Simulation summary

With EV93, we obtain for neutral Vac_Mg (site 3 of 3) in Mg₃Hg₂ZnTe₆ (space group P3m1) (36-atom cell) (remark: doubtful: the moment doesn't fit the electron count, so bands are partly filled on this k-mesh) a net spin magnetic moment per cell of 1.608 Bohr magnetons and a largest local spin magnetic moment μ_spin of 0.215 Bohr magnetons.